| Compound | System | Theory | Remark | Energetically favored defect charge across the full bandgap of bixbyite In2O3 [e] |
|---|---|---|---|---|
| an O vacancy with added H and F near the interface of amorphous Al2O3 on bixbyite In2O3(001) | 0.1 Å into the amorphous Al2O3 from interface 1 | HISS | one site in one model; shallow levels aren't counted | 2 |